Computed values

Mg3(BO3)F3 (space group P63/m) / r²SCAN / net spin moment: 0.00 μ_B/atom
Hf2ZrBe4H (space group Imm2, orthorhombic) / r²SCAN / net spin moment: 0.00 μ_B/atom
Li3AgTe2 (space group Ia-3, cubic) / r²SCAN / net spin moment: 0.00 μ_B/atom
Rh3Te (space group I4/mmm, tetragonal) / r²SCAN (remark: the magnetic order is undecided) / net spin moment: 0.18 μ_B/atom
NaGe2N3 (space group Cm, monoclinic) / r²SCAN / net spin moment: 0.00 μ_B/atom
Pb3BiF9 (space group Pm-3m, cubic) / r²SCAN / net spin moment: 0.00 μ_B/atom
ThIr3B2 (space group P6/mmm, hexagonal) / GGA-PBE / net spin moment: 0.00 μ_B/atom
RbAc2Ag5Sn (space group P-6m2, hexagonal) / r²SCAN / net spin moment: 0.00 μ_B/atom
YPt2Si2 (space group P4/nmm) / r²SCAN / net spin moment: 0.00 μ_B/atom
BaYBi (space group I4/mmm, tetragonal) / GGA-PBE / net spin moment: 0.27 μ_B/atom
Ba2Ru2HgAs2 (space group Amm2, orthorhombic) / r²SCAN+rVV10 / net spin moment: 0.00 μ_B/atom
PaRu3 (space group Pm-3m, cubic) / GGA-PBE / net spin moment: 0.00 μ_B/atom
ZrPt2P2 (space group P-3m1, trigonal) / r²SCAN / net spin moment: 0.00 μ_B/atom
VRhAs (space group P-62m, hexagonal) / r²SCAN / net spin moment: 0.00 μ_B/atom
CsAu2Sn (space group Cmcm, orthorhombic) / r²SCAN / net spin moment: 0.00 μ_B/atom
ZnAlF5 (space group Immm, orthorhombic) / r²SCAN / net spin moment: 0.00 μ_B/atom